cyclo-C(CCH₃)CHCHCHCH/NiAl(110) (Al/Ni termination) | rev-vdW-DF2 | shortest C–Al bond length between adsorbate and surface: 2.02 Å | shortest C–Ni bond length between adsorbate and surface: 2.11 Å | d_max(C-C) within the adsorbate: 1.53 Å
CH₂NH* on Al-terminated Al₃Ti(110) | rev-vdW-DF2 | shortest C–Al bond length between adsorbate and surface: 1.99 Å | shortest N–Al bond length between adsorbate and surface: 1.88 Å | shortest N–Ti bond length between adsorbate and surface: 2.29 Å | maximum C–H bond distance in the adsorbate: 1.11 Å | d_C–N of the adsorbed species: 1.49 Å | d_N–H of the adsorbed species: 1.03 Å
cyclo[CCCHCHCH](ads) on RuAl(100), Al-terminated | rev-vdW-DF2 | shortest C–Al bond length between adsorbate and surface: 1.98 Å | d_max(C-C) within the adsorbate: 1.46 Å | d_C–H of the adsorbed species: 1.09 Å
cyclo[CCH₂CHCHCHCHCH₂CH] on the Al termination of θ-CuAl₂(001) | rev-vdW-DF2 | shortest C–Al bond length between adsorbate and surface: 2.02 Å | d_max(C-C) within the adsorbate: 1.56 Å